Calculated properties

## Ga4AlAsBi4 (R3m, #160)
DFT-PBEsol results
remark: doubtful; metallic, and in good metals electrons carry most of the heat; the lattice part leaves out scattering by electrons, so may be too high
average lattice thermal conductivity of the isotopically pure crystal at 300 K: 5.750 W/(m K)